Simulation summary

W (Im-3m, #229), random distribution of Ga on the W sublattice, N_defects/N_sites = 12.0/100
functional: r2SCAN on PBEsol geometries
rough share of the projected density of states at the Fermi level (on W): 96 %
rough share of the projected density of states at the Fermi level (on Ga): 4 %

Al (Fm-3m, #225), random distribution of Hf on the Al sublattice, N_defects/N_sites = 12.0/100
functional: r2SCAN on PBEsol geometries
rough share of the projected density of states at the Fermi level (on Al): 48 %
rough share of the projected density of states at the Fermi level (on Hf): 52 %

CoSi2 (Fm-3m, #225), random distribution of S on the Si sublattice, c = 2.9/100 per lattice site, or 4% relative to Si sites only
functional: r2SCAN on PBEsol geometries
rough share of the projected density of states at the Fermi level (on Co): 77 %
rough share of the projected density of states at the Fermi level (on Si): 21 %
rough share of the projected density of states at the Fermi level (on S): 2 %

LaSi2 (I41/amd), randomly placed La vacancies, 6.2 per 100 lattice sites, or 19% of the La sites
functional: r2SCAN on PBEsol geometries
remark: from only two cells
rough share of the projected density of states at the Fermi level (on La): 53 %
rough share of the projected density of states at the Fermi level (on Si): 47 %